wurtzite GaN, interstitial hydrogen atom paired with an interstitial fluorine atom, μ_tot(q = +2) = 0 μB, μ_tot(q = +1) = 1 μB
functional: HISS
remark: the same atoms are lower as another defect; a lower electronic state was found; it has rearranged away from the named sites; one vibration describes it poorly; from an extrapolated curve; such values missed their lab check
Huang Rhys factor (charge +1, from the geometry of charge +2): 140